formula & case & method & remark & Zn 1s binding energy shift in the initial-state approximation, relative to the Zn mean in the pristine film [eV] & initial-state Zn 1s core-level shift (CLS) from the same atom's binding energy in the pristine structure [eV] \\
\hline
a-InZnO (In:Zn = 1:3) & Zn atom (bonded to 4 O; 3.87 Å from the defect) at interstitial H (charge +1; as a hydroxyl; nearest metals Zn at 2.4 Å, Zn at 2.5 Å, Zn at 2.7 Å, In at 2.8 Å and Zn at 3.0 Å) & r2SCAN & not checked against measurements; a learned potential made the glass; without the cell's charged background, about 0.2 eV higher per unit of positive charge; with the core hole its sign may differ & -0.20 & 0.04 \\
a-InZnO (In:Zn = 1:2) & Zn atom (bonded to 4 O; 3.61 Å from the defect) at an O vacancy holding two H (charge +2; as one H on metal and a hydroxyl; the missing O was bonded to 1 In and 3 Zn; nearest metals Zn at 1.9 Å, Zn at 2.0 Å, In at 2.2 Å, Zn at 2.2 Å and Zn at 2.8 Å) & r2SCAN & not checked against measurements; a learned potential made the glass; without the cell's charged background, about 0.2 eV higher per unit of positive charge; with the core hole its sign may differ & 0.52 & -0.03 \\